{"formula": "Pt3Pd/Ir(111) at −2% strain, 35 °C, 100 Pa", "xc": "Our DFT code (PBE)", "energy of the most favorable exchange with the second layer [eV]": 0.38, "ΔE‡(O + H) [eV]": 0.86, "OH + H reaction barrier [eV]": 0.30, "decimal logarithm of the time required for cleaning, in s": 0.84}
{"formula": "Ni(111)-supported Ni₃Pd with an applied strain of +2% at 170 °C", "xc": "VASP (RPBE)", "energy of the most favorable exchange with the second layer [eV]": 0.56, "adsorption energy (ΔE_ads) for CO [eV]": -1.38, "ν(C–O) of atop CO [cm⁻¹]": 2037, "θ(CO) [ML]": 0.49}
{"formula": "Ir3Ru/Ru(0001), 160 °C, 10000 Pa", "xc": "Our DFT code (PBE)", "energy of the most favorable exchange with the second layer [eV]": 0.31, "ΔE‡(O + H) [eV]": 1.05, "decimal logarithm of the time required for cleaning, in s": -1.41}
{"formula": "Pt/Ru(0001), 150 °C", "xc": "VASP (RPBE)", "energy of the most favorable exchange with the second layer [eV]": 0.61, "metal–CO stretching wavenumber at the top site [cm⁻¹]": 476, "ν(C–O) of atop CO [cm⁻¹]": 2078, "T_des [K]": 318, "θ(CO) [ML]": 0.24}
{"formula": "Os-covered Ru(0001) held at 200 °C under 100 Pa", "xc": "Our DFT code (PBE)", "energy of the most favorable exchange with the second layer [eV]": -0.23, "OH + H reaction barrier [eV]": 0.84}
{"formula": "Pt₃Sn/Ir/Re(0001) under +1% strain at 250 °C", "xc": "RPBE", "energy of the most favorable exchange with the second layer [eV]": 1.07, "adsorption energy (ΔE_ads) for CO [eV]": -0.901}
{"formula": "Pt₃Sn/Ru/Pt(111) under +1% strain at 150 °C", "xc": "RPBE", "energy of the most favorable exchange with the second layer [eV]": 0.75, "adsorption energy (ΔE_ads) for CO [eV]": -0.909}
{"formula": "Ir(111)-supported Pt₃Au with an applied strain of +2% at 120 °C", "xc": "RPBE", "energy of the most favorable exchange with the second layer [eV]": 0.85}
{"formula": "+2% strained Pt/Ru/Ir(111) at 50 °C", "xc": "RPBE", "energy of the most favorable exchange with the second layer [eV]": 0.89, "adsorption energy (ΔE_ads) for CO [eV]": -0.917}
{"formula": "Os/Co/Rh(111) surface (T = 80 °C, p = 10000 Pa)", "xc": "RPBE", "energy of the most favorable exchange with the second layer [eV]": -0.08, "ΔE‡(O + H) [eV]": 1.63, "OH + H reaction barrier [eV]": 0.87}
{"formula": "Ir₃Sn layer on the (111) face of iridium held at 150 °C", "xc": "VASP (RPBE)", "energy of the most favorable exchange with the second layer [eV]": 1.05, "adsorption energy (ΔE_ads) for CO [eV]": -1.34, "ν(C–O) of atop CO [cm⁻¹]": 2044, "θ(CO) [ML]": 0.25}
{"formula": "rhodium (111) facet at a temperature of 230 °C, a pressure of 10000 Pa and a strain of −2%", "xc": "RPBE", "energy of the most favorable exchange with the second layer [eV]": 0.00, "ΔE‡(O + H) [eV]": 1.17, "OH + H reaction barrier [eV]": 0.78}
{"formula": "Cu(111) at −1% strain, 165 °C, 10000 Pa", "xc": "VASP (RPBE)", "energy of the most favorable exchange with the second layer [eV]": 0.00, "ΔE‡(O + H) [eV]": 1.04, "OH + H reaction barrier [eV]": 0.84, "decimal logarithm of the time required for cleaning, in s": 0.20}
{"formula": "Pt/Re(0001) at −2% strain, 25 °C, 1 Pa", "xc": "Our DFT code (PBE)", "energy of the most favorable exchange with the second layer [eV]": 0.02, "ΔE‡(O + H) [eV]": 0.79, "OH + H reaction barrier [eV]": 0.40}
{"formula": "Pd(111)-supported Pd₃Au with an applied strain of +0.5% at 250 °C", "xc": "RPBE", "energy of the most favorable exchange with the second layer [eV]": 0.34, "adsorption energy (ΔE_ads) for CO [eV]": -1.61}
{"formula": "osmium (0001) facet at a temperature of 25 °C, a pressure of 100 Pa and a strain of +0.5%", "xc": "RPBE", "energy of the most favorable exchange with the second layer [eV]": 0.00, "ΔE‡(O + H) [eV]": 1.68, "OH + H reaction barrier [eV]": 0.82}